Calculated properties

GGA-PBEsol gives Cu on the Fe site (next to 8 Fe) in Fe3Ge (No. 225) (substitution level 1/24) a DOS near EF (about ±0.4 eV) of 0.866 states/eV per atom, a spin polarization P close to the Fermi level of -8.70 %, a total spin magnetic moment of the cell of 38.88 μB and a highest spin magnetic moment among all atomic sites of 2.584 μB.
GGA-PBEsol gives Ti3VCo4 (No. 123) a DOS near EF (about ±0.4 eV) of 1.140 states/eV per atom, a spin polarization P close to the Fermi level of 22.44 % and a highest spin magnetic moment among all atomic sites of 1.089 μB.
HSE gives Sr2Rh3Sb4 (Fmmm) (remark: doubtful: it includes the strain energy of another functional's geometry) a formation energy from the elements of -0.77 eV atom⁻¹.
PET-MAD-S 1.6 (machine-learned potential) predicts that RhIn2 (Fm-3m) has a longitudinal acoustic velocity (polycrystalline average) of 3.915 km s⁻¹, a polycrystalline shear wave velocity of 1.644 km s⁻¹ and a θD from the mean sound velocity of 200.3 K.
r²SCAN gives the (101) facet of Ti5ZnSb2 (No. 140) (6.9 Å thick layer) a DOS near EF (about ±0.2 eV) of 1.079 states/eV per atom.
SevenNet-0 (machine-learned potential) gives FeCu2Pt2Pd4 (Imm2) a volume per atom of 14.3 Å^3/atom.
r²SCAN predicts that VNi2Si3 (P-4m2) has a volume per atom of 13.2 Å^3/atom.
r²SCAN predicts that a neutral Ta-site vacancy (next to 1 Ta and 7 W) in Ta3W13 (No. 38) (32-atom supercell) has a DOS near EF (about ±0.4 eV) of 0.475 states/eV per atom.
GGA-PBEsol predicts that Ga substituting for Sn in La6SnBi (P4/mmm) (1 in 4) has a DOS near EF (about ±0.4 eV) of 1.196 states/eV per atom.
r²SCAN gives the (100) facet of Si3Ge2Sn (No. 119) (slab thickness 4.0 Å, H-passivated) a computed direct band gap of 1.606 eV.
r2SCAN+SOC gives K on the Ba site in barium silicide (No. 191) (substitution level 1/12) a substitution energy of 1.47 eV.
r²SCAN predicts that the (010) surface of CaWO4 (P2/c) (11.5 Å film) has a surface formation energy of 0.39 J m⁻².
GGA-PBEsol gives a neutral Zn antisite on the Al site (site 3 of 3) in Ca2PdZn3Al4 (No. 115) (supercell size: 30 atoms, reference: pure elements) a defect formation enthalpy ΔHf of 0.27 eV.
HISS gives the (010) facet of K2AgAuS2 (No. 12) (12.6 Å thick layer) (remark: doubtful: it includes the strain energy of another functional's geometry) a surface formation energy of 0.18 J m⁻².
GGA-PBEsol gives the (001) facet of Fe3Si4 (No. 12) (13.3 Å thick layer) a DOS near EF (about ±0.2 eV) of 0.791 states/eV per atom, a spin polarization P close to the Fermi level of -12.96 % and a highest spin magnetic moment among all atomic sites of 1.566 μB.
HSE predicts that Ge substituting for B in Li2B2S5 (Cmcm) (1 in 8) has a substitution energy of 1.86 eV.